Computed values

We ran r2SCAN on an O atom (bonded to 2 In and 1 Ga; to 3 In and 1 Ga without the defect; 3.54 Å from the defect) at an O vacancy holding two H (charge 0; as two H on metals; the missing O was bonded to 2 In and 1 Ga; nearest metals Ga at 1.9 Å, In at 2.0 Å, In at 2.1 Å, In at 3.4 Å and In at 3.8 Å) in amorphous InGaO_x (In/Ga = 2/1) (remark: such values missed their lab check; a learned potential made the glass; the structure isn't a minimum in HSE06; includes a lasting rearrangement of the glass) and found that its C_Q(¹⁷O) is 1.77 MHz and its ηQ is 0.77.
We ran r2SCAN+rVV10//rev-vdW-DF2 on *RuF5 → *RuF4 + *F on Ru(0001) predosed with zinc to 15.7 atoms nm⁻² (in-plane cell area 1.02 nm²) (remark: the same calculation in rev-vdW-DF2 missed its lab check on clean surfaces' barriers; an adsorbed state may be short-lived; it may split as it lands) and found that its ETS − EIS, with the adsorbed reactant as initial state is 0.21 eV.